With MS1, we obtain for ScInTeS5 (space group P1) a hole mass (harmonic mean over directions) of 1.444 m_e.